Computed values

WN (space group Pm-3m), F trapped at a vacancy of W, F next to 3 W, host N displaced off the lattice sites / r2SCAN / closest F-W contact: 2.18 Å / off-centre distance of fluorine from the closest ideal nitrogen site (vacated): 0.01 Å / distance from F to the nearest W vacancy: 2.1 Å